A Si atom (bonded to 4 O at 1.56 to 1.81 Å; 3.0 Å from the defect's centre; 4.8 Å into the amorphous SiO2 from the interface at the C face (000-1) of 4H-SiC) at an O vacancy (charge +2; 2.5 Å into the amorphous SiO2 from the interface at the C face (000-1) of 4H-SiC) in a stack of 4H-SiC/SiO<sub>2</sub> heterostructure formed on the polar faces was studied in hybrid DFT (HSE06) (remark: one small model of the interface; atoms move off their sites), where its Si IAO charge (ground state) equals 1.83 e.